With r²SCAN, we obtain for Y₄Ni₃Ge (space group No. 25) a worst-axis resistivity scaling figure of merit ρ_0 × λ of 51.2 ×10⁻¹⁶ Ω m².